{"compound": "Mg-Sc-Co compound MgSc2Co", "space_group": "P4/mmm", "method": "HISS", "computed band gap [eV]": 0.00}